{"formula": "RbCaH₃", "sg": "#221", "xc": "r²SCAN", "density [g/cm3]": 2.32, "cohesive energy [eV per atom]": 2.46}
{"formula": "wadsleyite-type Mn₂GeO₄", "xc": "r²SCAN+U", "density [g/cm3]": 5.11, "energy relative to competing phases [meV per atom]": -20, "lab value": "density 5.13 g/cm³ (β, modified spinel, single crystal, X-ray density)"}
{"formula": "SrSbO₃", "sg": "#14", "case": "(0 1 0) surface", "xc": "r²SCAN", "γ_surf [J m⁻²]": 0.49}
{"formula": "Y5Si3", "sg": "I4/mcm", "xc": "PBEsol", "volume per atom [Å³/atom]": 23.3}